Within r2SCAN meta-GGA, a (100) film of CaPdAgSi2 (~10 Å thick, outermost Ag replaced by Au) is found to have a work function φ of 4.2 eV.
The (11-20) surface of RuNi2Cu2 (space group R-3m) (6.4 Å film) was studied in rMS-RPBEl (remark: doubtful), where its work function φ equals 4.3 eV.
Within r²SCAN+SOC, the (11-20) surface of TaMo2C (space group P63/mmc) (7.5 Å film) is found to have a work function φ of 3.9 eV.
Within r2SCAN meta-GGA, the (010) surface plane of orthorhombic copper germanium selenide (space group #44) (11.7-Å-thick slab) is found to have a work function φ of 4.8 eV.